PBEsol on rescaled r²SCAN geometries gives the Mn_Al–F_Al pair (with F off-center) in cubic Al (aluminum) [Fm-3m] (cell with 108 lattice sites, actual separation 3.32 Å, nominal site separation 2.82 Å, 1 bridging host atom, F 3-fold coordinated to Al) (remark: the same calculation in r2SCAN missed its lab check on indium's pairs in Cu and Ag; takes r2SCAN's k-mesh correction, which is too large for this functional; may include binding to the vacancy beside F; may not be converged with the k-mesh) an E_bind (> 0 attractive, < 0 repulsive) of -0.139 eV.

r2SCAN gives a pair of substitutional ruthenium (replacing copper) and interstitial boron atoms in cubic Cu (copper) [Fm-3m] (cell with 108 lattice sites, defect–defect distance 1.91 Å, 4 bridging host atoms, B 5-fold coordinated to Cu) (remark: not checked against measurements; the lone B has another site of nearly the same energy) an E_bind (> 0 attractive, < 0 repulsive) of 0.862 eV.

RPBE on r²SCAN+rVV10 geometries predicts that one Fe atom on free-standing pristine graphene (remark: the same calculation in r2SCAN+rVV10 missed its lab check) has a binding strength at the deepest site, measured from the isolated atom (positive if bound) of -0.02 eV and an ETS − E_free atom for penetration through the sheet of 6.46 eV.

RPBE on rev-vdW-DF2 geometries gives one Ir atom on free-standing pristine monolayer 1H-TaS2 (remark: the same calculation in r2SCAN+rVV10 missed its lab check) a binding strength at the deepest site, measured from the isolated atom (positive if bound) of 5.32 eV and an ETS − E_free atom for penetration through the sheet of -2.07 eV.

rev-vdW-DF2 on r²SCAN+rVV10 geometries gives a single Mn adatom on suspended graphene containing a H-passivated divacancy, one H on each of its 4 edge atoms (remark: the same calculation in r2SCAN+rVV10 missed its lab check) a binding strength at the deepest site, measured from the isolated atom (positive if bound) of 0.60 eV, an ETS − E_free atom for penetration through the sheet of -0.19 eV, a ΔE_min (ref. adatom on pristine sheet) of -0.41 eV and a transition-state energy of through-layer migration, adatom on the pristine layer as reference of 0.00 eV.

rev-vdW-DF2 on r²SCAN+rVV10 geometries predicts that Rh on free-standing graphene with a quadruple vacancy formed by removing one C and its three nearest neighbours (remark: the same calculation in r2SCAN+rVV10 missed its lab check) has a binding strength at the deepest site, measured from the isolated atom (positive if bound) of 5.39 eV and a ΔE_min (ref. adatom on pristine sheet) of -3.62 eV.

r²SCAN+rVV10 gives one Cr atom on free-standing monolayer 1H-WS2 with two neighbouring S vacancies in the upper face (remark: this method missed its lab check) a binding strength at the deepest site, measured from the isolated atom (positive if bound) of 2.75 eV, an ETS − E_free atom for penetration through the sheet of 0.93 eV, an adsorption energy at the most stable site relative to bulk Cr, negative if more stable than the bulk of 1.00 eV, an energy of the penetration transition state referenced to bulk Cr of 4.68 eV, a ΔE_min (ref. adatom on pristine sheet) of -1.70 eV and a transition-state energy of through-layer migration, adatom on the pristine layer as reference of 1.98 eV.

HSE06+rVV10 on r²SCAN+rVV10 geometries gives one Sb atom on free-standing graphene with a divacancy whose 4 rim atoms are replaced by O (remark: the same calculation in r2SCAN+rVV10 missed its lab check) a binding strength at the deepest site, measured from the isolated atom (positive if bound) of 0.20 eV, an ETS − E_free atom for penetration through the sheet of 1.53 eV, a ΔE_min (ref. adatom on pristine sheet) of 0.00 eV and a transition-state energy of through-layer migration, adatom on the pristine layer as reference of 1.72 eV.

HSE06+rVV10 on r²SCAN+rVV10 geometries gives one Mn atom on free-standing monolayer 1H-WSe2 with O in place of one Se of the upper face (remark: the same calculation in r2SCAN+rVV10 missed its lab check) a binding strength at the deepest site, measured from the isolated atom (positive if bound) of 0.91 eV, an ETS − E_free atom for penetration through the sheet of 1.72 eV, a ΔE_min (ref. adatom on pristine sheet) of -0.64 eV and a transition-state energy of through-layer migration, adatom on the pristine layer as reference of 1.99 eV.

rev-vdW-DF2 on r²SCAN+rVV10 geometries gives one Ni atom on free-standing graphene with a divacancy (remark: the same calculation in r2SCAN+rVV10 missed its lab check) a binding strength at the deepest site, measured from the isolated atom (positive if bound) of 6.05 eV and a ΔE_min (ref. adatom on pristine sheet) of -4.54 eV.

rev-vdW-DF2 on r²SCAN+rVV10 geometries predicts that single Ir atom on unsupported 1H-phase MoS2 monolayer with a Mo vacancy and three of the S atoms bonded to it also missing, cut from the upper face (remark: the same calculation in r2SCAN+rVV10 missed its lab check) has a binding strength at the deepest site, measured from the isolated atom (positive if bound) of 8.25 eV and a ΔE_min (ref. adatom on pristine sheet) of -4.79 eV.

rev-vdW-DF2 on r²SCAN+rVV10 geometries predicts that single Ga atom on suspended single-layer 1T-PtS2 with one V_S in the top face (remark: the same calculation in r2SCAN+rVV10 missed its lab check; may not be converged; a lower state that displaces an atom of the sheet isn't counted) has a binding strength at the deepest site, measured from the isolated atom (positive if bound) of 2.70 eV and a ΔE_min (ref. adatom on pristine sheet) of -0.92 eV.